First-principles data

A C–N defect pair (C(O)–N(O)) in alpha-quartz SiO2 (charge +1, atom: N with 1 C at 1.33 Å and 2 Si at 1.84 to 1.89 Å, part of the defect) was studied in HSE06 ΔSCF on r2SCAN geometries (remark: such values missed their lab check), where its N 1s core-level shift with respect to N_O in the -1 charge state equals 7.14 eV.